Simulation summary

compound & symmetry & case & lab value & theory & remark & result \\
\hline
trigonal trimagnesium diantimonide & P-3m1 & - & thermal conductivity 1.4 W/(m K) (300 K, lattice part, undoped p-type, approximate) & Boltzmann equation in r2SCAN+rVV10 & - & off-diagonal fraction κ$_{OD}$/κ$_L$ at 300 K (BTE, r2SCAN) 9.00 %; ratio of maximum to minimum directional lattice thermal conductivity at 300 K from the Boltzmann transport equation with the r2SCAN functional 1.02; lattice thermal conductivity along the least conductive direction at 300 K (BTE, r2SCAN) 1.54 W/(m·K); ⟨Γ/ω⟩ (phonon BTE, r2SCAN, 300 K) 6.00 %; orientation-averaged phonon thermal conductivity at 300 K from r²SCAN Boltzmann transport calculations 1.55 W/(m·K) \\
rhombohedral Sc$_3$AsSe & R3m & start: r²SCAN & - & G0W0 from r2SCAN & - & τ$_e$ at 2 eV (G₀W₀) 3.7 fs; inelastic mean free path (IMFP) of 2 eV electrons from G₀W₀ 0.8 nm; quasihole lifetime at 2 eV from one-shot GW 4.4 fs; inelastic mean free path (IMFP) of 2 eV holes from G₀W₀ 1.5 nm; inelastic mean free path (IMFP) of 5 eV electrons from G₀W₀ 0.4 nm \\
trigonal Au$_3$Hg & P-3m1 & (10-11) facet & - & r²SCAN & - & γ$_{surf}$ 0.42 J/m2 \\
hexagonal Sr$_6$NiIn$_2$ & P-62m & wavelength: 633, thickness: 10 & - & PBEsol, for the best-conducting or the mean polarisation & - & lowest plasmon energy for the most conductive or the average polarisation 9.40 eV \\
CuPd3O4 & Pnnm & - & - & HSE06 & - & calculated direct band gap 1.82 eV; calculated E$_g$^SOC 1.77 eV \\
1T-platinum disulphide & P-3m1 & - & formation enthalpy -108.8 kJ/mol & r2SCAN+rVV10 & - & ΔH$_f$ -0.45 eV per atom \\
orthorhombic NaB$_3$C & Pnma & carriers: electrons & - & a thermal average over PBEsol's bands (fitted to HSE06's) & - & electron conductivity effective mass (HSE06) 0.609 mₑ \\
Li3UO3N & Immm & - & - & r²SCAN & - & total magnetic moment per atom 0.00 μ_B/atom \\
TiPd3Pt4 & I4/mmm & - & - & r²SCAN & - & K$_0$ 227 GPa \\
orthorhombic Zn$_9$Ga$_4$Te$_{11}$ & Pmm2 & - & - & r2SCAN+rVV10 & - & total magnetic moment per atom 0.00 μ_B/atom \\
Zn3SeS2 & Cmc21 & - & - & r²SCAN & - & crystallographic density D$_x$ 4.56 g/cm3; energy relative to competing phases 8 meV/atom; cohesion energy 3.07 eV per atom \\
orthorhombic ZnBe$_3$Te$_4$ & I2$_1$2$_1$2$_1$ & (015) facet & - & r²SCAN & - & γ$_{surf}$ 0.52 J/m2 \\
Ag2ZnGeS4 & I-42m & - & - & r²SCAN & - & volume per atom 21.4 Å3/atom \\
KAl2GeAs & P2/m & - & - & HSE06 & - & calculated energy band gap 0.80 eV \\
Hf4Si3AsTe4 & P-42m & (001) surface & - & PBEsol & - & γ$_{surf}$ 0.09 J/m2 \\
rhombohedral WB$_6$C$_6$N$_6$ & R-3 & - & - & r²SCAN & - & volume per atom 9.3 Å3/atom \\
BaRh2Sb2 & I4/mmm & (105) surface & - & r²SCAN & - & work function φ 3.18 eV \\
ScTi5N6 & C2/m & - & - & phonons alone in r2SCAN, at 300 K & - & electron mean free path λ at 300 K (r2SCAN) 4.0 nm \\
cubic perovskite BaNbO$_3$ & Pm-3m & - & - & r2SCAN, for the best-conducting or the mean polarisation & - & lowest plasmon energy for the most conductive or the average polarisation 2.12 eV \\
BaRe2Si2 & Fddd & - & - & r²SCAN & - & volume per atom 21.4 Å3/atom \\
monoclinic Ge$_3$P$_5$ & C2/m & temperature: 300 & - & Boltzmann equation in r2SCAN & relaxed again to a c axis 6% shorter than its try's & orientation-averaged phonon thermal conductivity at 300 K from r²SCAN Boltzmann transport calculations 20.75 W/(m·K); minimum over directions of the r2SCAN lattice thermal conductivity (LTC) at 300 K 2.64 W/(m·K); κ$_L$,max/κ$_L$,min (r2SCAN, 300 K) 17.9; mode-averaged phonon linewidth normalized by frequency at 300 K with the r2SCAN meta-GGA 0.4 %; off-diagonal fraction κ$_{OD}$/κ$_L$ at 300 K (BTE, r2SCAN) 0.32 % \\
hexagonal Mg$_2$IrAg & P6$_3$/mmc & - & - & r2SCAN, intrinsic part, bands filled at 300 K & - & σ$_{SH}$ (r2SCAN, spin ∥ spin current) 45 ħ/e S/cm; r2SCAN SHC 465 ħ/e S/cm \\
LiZn2GaO4 & I-42m & - & - & HSE06 & - & calculated energy band gap 3.60 eV \\
monoclinic YZr$_2$Pt$_2$CuSb$_4$ & Cc & - & - & r²SCAN & - & crystallographic density D$_x$ 9.44 g/cm3; cohesion energy 4.95 eV per atom \\